Calculated properties

compound & symmetry & case & functional & remark & result \\
\hline
beta-Ga2O3 & C2/m & Mg on Ga's site next to S on O's site, charge +1, on the Ga site with 6 O at 1.94 to 2.07 Å and the O site with 3 Ga at 1.84 to 1.94 Å & r2SCAN & - & O Bader charge (one atom, 2.9 Å from the defect center) -1.17 e; O Bader charge (mean of 2 atoms, 3.1 Å from defect centre) -1.29 e; O Bader charge (one atom, 3.3 Å from the defect center) -1.35 e; Ga Bader charge (one atom, 3.6 Å from the defect center) 1.90 e; Ga Bader charge (one atom, 3.8 Å from the defect center) 2.00 e; O Bader charge (one atom, 3.9 Å from the defect center) -1.30 e \\
bare (110)-oriented tungsten surface & - & Br atom (bonded to 3 W of the surface; one of 2 alike) of reacted TiBr4 (split into Br2Ti (on W) and 2 × Br (on W)), adsorbed at an areal density of 0.88/nm² & RPBE ΔSCF on r²SCAN+rVV10 geometries & not checked against measurements; other products may be lower & BE(Br 3d5/2) + Φ(adsorbate-free surface) − BE(Br 3d5/2, Br bonded to Ti in TiBr₄ gas) -1.28 eV \\
amorphous Ga-Zn-O with Ga:Zn = 1:5 & - & O atom (neighbours Ga at 1.84 Å (which has 4 O), Zn at 1.93 Å (4 O), Zn at 1.96 Å (4 O); 3.05 Å from the defect) at an O vacancy holding one H (charge +1; as H on metal; the missing O was bonded to 4 Zn; nearest metals Zn at 1.9 Å, Zn at 2.0 Å, Zn at 2.0 Å, Zn at 2.4 Å and Zn at 3.1 Å) & HSE06 on r²SCAN geometries & such values missed their lab check; a learned potential made the glass & oxygen-17 quadrupolar coupling C_Q 5.38 MHz; ηQ 0.11 \\
Si DB backed by three O atoms near the Si₀.₅Ge₀.₅(001)/SiO₂ interface, Si₀.₅Ge₀.₅ strained to Si & - & 3.6 Å into the amorphous SiO2 from interface 2, total charge 0, reaction: Si-H + NH3 → Si-NH2 + H2 & r²SCAN+rVV10 + transition-state theory with a kT/h prefactor & one path at one site in one model; the reactants have a lower arrangement; not checked against measurements & log10(k_forward [s⁻¹]), ZPE included, at 125 °C -2.3; log10(k_forward [s⁻¹]), ZPE included, at 400 °C 4.1 \\
zinc-blende GaAs & - & point defect Ta_{Ga}, charge +1, spin 1/2, about D2d symmetry, nucleus: Ta with 4 As at 2.50 Å, part of the defect and with the most spin & DD-PBE0 on HSE06 geometries & transition-metal guests' couplings missed their lab check; the orbital term is left out, and may be large; the isotropic part lacks core polarization & axial component b of the ¹⁸¹Ta hyperfine tensor (A∥ = A_iso + 2b) -49.5 MHz \\
a (110) superlattice of perovskite CaTiO3 and CaZrO3 & - & 1 and 1 cation planes in turn, stress-free, space group P21/c & r²SCAN+rVV10 & not checked against measurements & ECN of Zr 6; maximum Zr displacement from the ideal position 0.03 Å; mean Ti–X distance (X = bonded atom) 1.932 Å; length of the shortest bond to any titanium atom 1.812 Å; ECN of Ti 5.1; maximum Ti displacement from the ideal position 0.14 Å \\
amorphous In-Ga-Zn-O (In:Ga:Zn = 2:1:2) & - & In atom (bonded to 6 O; 2.76 Å from the defect) at interstitial H (charge -1; as a hydroxyl; nearest metals In at 2.6 Å, Zn at 2.6 Å, Zn at 2.6 Å, In at 2.7 Å and In at 2.8 Å) & r2SCAN & not checked against measurements; a learned potential made the glass; it may ionize in a larger cell; metals trap two of the electrons, and in HSE06 such forms are almost never as stable as charge +1; without the cell's charged background, about 0.2 eV higher per unit of positive charge; with the core hole its sign may differ & initial-state In 1s binding energy relative to the average for indium in the defect-free film 0.37 eV; In 1s binding energy shift without final-state effects, relative to the same atom in the absence of the defect -0.05 eV \\
reaction Pt(CH2)(CH3)(cod)* → Pt(CH3)(cod)* + CH2* on Pt(111) & - & cod: 1,5-cyclooctadiene & optB88-vdW//rev-vdW-DF2 & this method puts whole depositions too far uphill; an adsorbate's ring lies on the surface, and has nearly left its metal & energy change of the surface reaction, each species adsorbed on its own -0.35 eV \\
the gas-phase oxidative addition Pt(CH3)2(CO)2 + N2H4 → Pt(CH3)2(NH2)2(CO)2 & - & - & PBE0-D3(BJ) on a saddle from the learned potential OrbMol-v2 & not checked against measurements; DFT didn't confirm this saddle & electronic energy of the singlet transition state relative to the separated reactants 334.2 kJ/mol \\
monoclinic HfO2 & P21/c & In on Hf's site next to interstitial Cu, charge +1, spin 1/2, about C1 symmetry & r²SCAN on HSE06 geometries & - & total spin population on the Cu atoms 0.58 electrons; total spin population on the Hf atoms 0.00 electrons; total spin population on the In atoms 0.00 electrons; total spin population on the O atoms 0.43 electrons \\
F at an interstitial site in amorphous In-Zn oxide (In:Zn = 1:5 at. ratio) & - & site where it relaxes to a fluoride ion in the -1 charge state, d(F–Zn) = 1.96, 2.04, 2.10 Å, EF = EC, μ_F = ½E(F₂) & DD-PBE0 & a learned potential made the glass; not checked against measurements; one site in one model & formation energy in charge state -1 -2.98 eV \\
wurtzite GaN with Be on 4.17% of the cation sites and Ge on 4.17% of the cation sites & - & stress-free, one quasi-random Ga44Be2Ge2N48 cell & LDA & not checked against measurements & a 3.137 Å; c-axis length 5.115 Å \\
BiSbTe₃ & P2/m & point defect As_{Sb}, ordered phase of the alloy & r²SCAN+rVV10 & - & Bader charge of the As atom in charge state 0 0.22 e \\
diffusion of the interstitial N in bulk tetragonal MoSi2 & - & - & rev-vdW-DF2 & the same calculation in r2SCAN missed its lab check & energy barrier for migration 1.03 eV \\
Nb & Im-3m & in tension along [111], other stresses relaxed & r2SCAN & - & transverse strain along [11̄0] at 10% tensile strain -3.9 %; transverse strain along [11̄0] at 12.5% tensile strain -4.5 %; transverse strain along [11̄0] at 15% tensile strain -5.0 %; transverse strain along [11̄0] at 17.5% tensile strain -5.5 %; transverse strain along [11̄0] at 20% tensile strain -6.0 %; transverse strain along [11̄0] at 22.5% tensile strain -6.4 % \\
SrZrO₃ (perovskite, 8 f.u.) with 1 Sc-for-Zr and 1 Nb-for-Zr substitutions & - & stress-free P1̄ structure, most stable ordering found, pseudocubic frame with a ≤ b ≤ c & r²SCAN+rVV10 & not checked against measurements & lattice constant a 4.078 Å; unit-cell dimension b 4.082 Å; cell length c 4.084 Å; V/Z 68.00 Å3; mean octahedron–anion–octahedron bond angle 156.8 °; greatest deviation of any interaxial angle from 90° 0.3 ° \\